First-principles data

Within a mean-field microkinetic model on optB88-vdW//rev-vdW-DF2 (worse than guessing on published processes), thermal ALD of Ir on Ir(211) using CpIr(C2H4)2 and O2 (doses: 10 Pa for 2 s then 100 Pa for 10 s, with 5 s purges) (remark: this model missed its lab check; every site acts as a step edge in the model; the precursor already loosens a ligand as it lands; the model has no sink for the precursor's carbon, so any that stays limits growth; no growth of Ir, with solid IrO2 favoured; that may be false, as this functional puts deposition too far uphill; not yet steady) is found to have a net areal density of Ir atoms added per cycle at 100 °C of -0.012 atoms/nm².